rev-vdW-DF2 predicts that dissociation of adsorbed Al(CH3)F2 into Al(CH3)F* and F* on Al-terminated Al3Ti(110) (remark: this method puts whole depositions too far uphill) has a reaction energy E_rxn, non-interacting separate adsorbates of 0.47 eV.
r2SCAN+rVV10//rev-vdW-DF2 gives Rh(CH2CHCH2)3* + H* -> Rh(CH2CHCH2)2* + CH3CHCH2* on Rh (211) (remark: this method puts whole depositions too far uphill; the slab's lower magnetic state isn't used) a reaction energy E_rxn, non-interacting separate adsorbates of -0.82 eV.
HSE06-D3(BJ)//r2SCAN+rVV10 predicts that the reaction Mo(PhEt)2 → Mo(PhEt)* + PhEt (Mo(PhEt)2 = bis(ethylbenzene)molybdenum) on a-Ta2O5 with an OH site density of 4.7 sites/nm² (1.27 nm² of surface per supercell) (remark: not checked against measurements; one patch of a glass that a learned potential made; the slab has a lower form) has a reaction energy from the separated reactants to the separated products of 0.08 eV.
rev-vdW-DF2//r2SCAN+rVV10 predicts that the reaction Hf(NMe2)4 → C8H23HfN4* + H* (by C-H scission, on the surface's metal atoms; Hf(NMe2)4 = tetrakis(dimethylamido)hafnium) at a full inhibitor layer of butanal (bound by butanal → C4H7O* + ½ H2; 5.6 per nm²), less one molecule per cell, on clean (100) surface of TiN (1.78 nm² of surface per supercell) (remark: not checked against measurements) has a ΔE_r for forming the adsorbed products from the non-interacting reactants of 1.93 eV.
r2SCAN+rVV10//rev-vdW-DF2 gives the reaction SiCH3* → CH3* + Si* on Si-terminated hexagonal MoSi2(10-11) (remark: not checked against measurements) a reaction energy E_rxn, non-interacting separate adsorbates of 0.03 eV.
rev-vdW-DF2 predicts that CH2CHC(O)CHCCHC(a) → CHCHC(O)CHCCHC(a) + H(a) on the Ru(0001) facet (remark: not checked against measurements) has a reaction energy E_rxn, non-interacting separate adsorbates of -0.26 eV.
rev-vdW-DF2 gives the reaction CH2* → CH* + H* on Co/Si-terminated CoSi(100) (remark: not checked against measurements) a reaction energy E_rxn, non-interacting separate adsorbates of 0.20 eV.
r2SCAN+rVV10 gives the reaction Hf-N + H2O → Hf-OH + H-N of one molecule with one Hf-N bond in amorphous Hf2Si2O5N2 (at one 2.08 Å bond picked as typical, with the attacked Hf bonded to 5 O and 2 N, and the leaving N to 1 Si and 2 Hf at angles of 106° and 122° to the bond) (remark: this method missed its lab check on reaction energies; a learned potential made the glass; other bonds change too; the search is unsure in glasses with a metal; the attacked bond doesn't fully break) an energy change on reaction, starting from the free gas and the gas-free glass (negative when favoured) of 0.17 eV.
r2SCAN+rVV10//rev-vdW-DF2 predicts that CH3CH(a) → CH2CH(a) + H(a) on the Mo(111) facet (remark: not checked against measurements) has a reaction energy E_rxn, non-interacting separate adsorbates of -0.55 eV.
optB88-vdW//r2SCAN+rVV10 gives the reaction triazole* → triazole at a full inhibitor layer of 1,2,4-triazole (bound by triazole + OH* → C2H2N3* + H2O; 2.7 per nm²) on amorphous Al2O3 with 7.2 OH per nm² (1.11 nm² cell) (remark: r2SCAN+rVV10 missed its lab check on layers' densities and losses; one patch of a glass that a learned potential made; the slab has a lower form) a heat of reaction at the DFT energy level (ΔE), to adsorbed products of 0.64 eV, a reaction energy to the separated products of 1.95 eV and a product desorption energy of 1.31 eV.
r2SCAN+rVV10//rev-vdW-DF2 gives C2* → 2 C* on the Ir(211) surface (remark: not checked against measurements) a reaction energy E_rxn, non-interacting separate adsorbates of -0.02 eV.
rev-vdW-DF2 predicts that the reaction Ti(N(CH3)2)2Cl2* + SiCl3* → Ti(N(CH3)2)2Cl* + SiCl4* on Si-terminated C54-TiSi2(111) (remark: this method puts whole depositions too far uphill) has a reaction energy E_rxn, non-interacting separate adsorbates of 1.21 eV.
optB88-vdW//rev-vdW-DF2 gives the reaction Ti(cyclo[CCHCHCHCH])(Cp)* → Ti(Cp)* + cyclo[CCHCHCHCH]* on Si-terminated TiSi(210) (axes b < c < a) (remark: this method puts whole depositions too far uphill) a reaction energy E_rxn, non-interacting separate adsorbates of 0.10 eV.
RPBE//rev-vdW-DF2 predicts that SiI(CH3)2(a) → Si(CH3)2(a) + I(a) on the Cu(111) facet (remark: not checked against measurements; an adsorbate has partly split) has a reaction energy E_rxn, non-interacting separate adsorbates of -0.15 eV.
rev-vdW-DF2 predicts that the elementary step RuCl2(CO)2* → RuCl2(CO)* + CO* on the Ru/Si-terminated (110) surface of RuSi in the CsCl structure type (remark: this method puts whole depositions too far uphill) has a reaction energy E_rxn, non-interacting separate adsorbates of 0.02 eV.
r2SCAN+rVV10//rev-vdW-DF2 gives CH3N(a) → CH2N(a) + H(a) on the Ni(111) facet (remark: not checked against measurements) a reaction energy E_rxn, non-interacting separate adsorbates of -0.01 eV.
ωB97M-V//r2SCAN+rVV10 gives the reaction N-H* + SiH(NMe2)3 → N-Si(NMe2)3* + H2 (SiH(NMe2)3 = tris(dimethylamino)silane) on non-crystalline Si3N4 with 4.3 surface NH2 and 4.3 surface NH per square nanometer (1.16 nm² of surface per supercell) (remark: not checked against measurements; its edge-sharing tetrahedra may be unusually reactive; one patch of a glass that a learned potential made; the slab has a lower form) a ΔE_r for forming the adsorbed products from the non-interacting reactants of -1.30 eV and a reaction energy from the separated reactants to the separated products of -1.28 eV.
rev-vdW-DF2 predicts that the reaction AlH(N(CH3)2)* → AlH* + N(CH3)2* on Al-terminated γ-TiAl(110) (remark: this method puts whole depositions too far uphill) has a reaction energy E_rxn, non-interacting separate adsorbates of 0.22 eV.
optB88-vdW//rev-vdW-DF2 predicts that the dissociation of adsorbed SiI into adsorbed I and Si on the Ni-terminated δ-Ni2Si(100) surface (lattice parameters b < a < c) (remark: not checked against measurements; a bond is so stretched that an adsorbate may be little more than its pieces; the surface itself rearranges) has a reaction energy E_rxn, non-interacting separate adsorbates of -0.55 eV.
optB88-vdW//rev-vdW-DF2 predicts that the decomposition of surface-bound C2H5 to surface-bound CH3 and CH2 on aluminum-terminated RuAl(100) (remark: not checked against measurements) has a reaction energy E_rxn, non-interacting separate adsorbates of 0.34 eV.
RPBE//rev-vdW-DF2 gives the decomposition of chemisorbed or physisorbed CH3N(CH)CH3 to surface-bound CH3N(C)CH3 and H on Al/Ni-terminated NiAl(110) (remark: not checked against measurements) a reaction energy E_rxn, non-interacting separate adsorbates of -0.20 eV.
r2SCAN+rVV10//rev-vdW-DF2 gives CH3CH2OH* + O* -> CH3CH2O* + OH* on W (110) (remark: not checked against measurements) a reaction energy E_rxn, non-interacting separate adsorbates of -0.31 eV.
r2SCAN+rVV10 predicts that the reaction [C5H9O2]* + Hf(NMe2)4 → NMe2* + [C5H9O2]Hf(NMe2)3* (Hf(NMe2)4 = tetrakis(dimethylamido)hafnium) at a full inhibitor layer of pivalic acid (bound by tBuCOOH + OH* → C5H9O2* + H2O; 3.3 per nm²), less one molecule per cell, on a-HfO2 with an OH site density of 6.7 sites/nm² (1.19 nm² of surface per supercell) (remark: not checked against measurements; in the adsorbed product the ligand only bridges to the surface; one patch of a glass that a learned potential made) has a ΔE_r for forming the adsorbed products from the non-interacting reactants of -0.54 eV.
RPBE//rev-vdW-DF2 predicts that the reaction AlCl2I* → AlCl2* + I* on Al-terminated Al3Ta(110) (remark: this method puts whole depositions too far uphill) has a reaction energy E_rxn, non-interacting separate adsorbates of 0.22 eV.